Hf3ZrC (space group Pm-3m)
functional: DFT-PBEsol
formation energy: -0.29 eV/atom

HfSi2C3 (space group Pmm2, orthorhombic)
functional: PET-OMAD-S (machine-learned potential)
formation energy: -0.05 eV/atom

Zn2SeTe (space group Pmmn, orthorhombic)
functional: WC
remark: doubtful: it includes the strain energy of another functional's geometry
formation energy: -0.27 eV/atom

ScNbC2 (space group R-3m)
functional: r2SCAN-L
formation energy: -0.79 eV/atom

Cr10MnCu (space group C2/m, monoclinic)
functional: DFT-PBEsol
formation energy: 0.11 eV/atom

Zr2MoPd (space group P4/mmm, tetragonal)
functional: DFT-r2SCAN
formation energy: -0.42 eV/atom

Pt3Zn2Sb (space group P-3m1, trigonal)
functional: DFT (LDA)
formation energy: -0.32 eV/atom

Pd2AuCu (space group P4/mmm)
functional: TPSS
remark: doubtful: it includes the strain energy of another functional's geometry
formation energy: -0.08 eV/atom

ZrAuGe2 (space group P4/mmm, tetragonal)
functional: LAK
formation energy: -0.22 eV/atom

In2Al4P3Sb3 (space group P3m1, trigonal)
functional: BEEF-vdW
formation energy: -0.23 eV/atom

Co3CdN (space group Pm-3m, cubic)
functional: DFT-r2SCAN
formation energy: 0.06 eV/atom

La3Ge (space group Pm-3m, cubic)
functional: AM05
formation energy: -0.42 eV/atom

zircon-type ScVO4 (space group I41/amd)
functional: SCAN+rVV10
formation energy: -3.25 eV/atom

Pd2Ga3 (space group P-3m1, trigonal)
functional: DFT-HSE06
formation energy: -0.68 eV/atom

LiMoOsAl (space group F-43m, cubic)
functional: r2SCAN+SOC
formation energy: -0.34 eV/atom

PtS2O8 (space group C2/m, monoclinic)
functional: r2SCAN+D3(BJ)
remark: doubtful: it relaxed to a cell whose proportions differ from the given one's by over 8%
formation energy: -1.07 eV/atom